With DFT (PBEsol), we obtain for Mo4FeSc (space group C2/m) a total magnetic moment per atom of 0.26 μB per atom. Calculations on LiBSe2 (space group I-42d) (-1% axial strain in the [001] direction) with DFT (PBEsol) yield a calculated minimum direct band gap of 1.785 eV.